Computed values

* α-cristobalite SiO2(101) slab terminated by 2.4 Me3SiO and 2.4 OH groups per nm² of surface, N atom (in N2O; bonded to N, and to C of the surface; accepting an H bond from O) of reacted N2O (turned into CH3N2O (with CH3 from the slab, on Si)), coverage 0.61 × 10¹⁴ cm⁻²: r2SCAN ΔSCF on r2SCAN+rVV10 geometries (remark: not checked against measurements; one of several forms of this termination; other products may be lower; less sure, as electrons probably drifted into a level that the hole pulls down) N 1s core-level shift with respect to N bound to another N in gaseous N2O -3.37 eV, final-state relaxation contribution to the N 1s chemical shift referenced to N bonded to N in the free N2O molecule -2.18 eV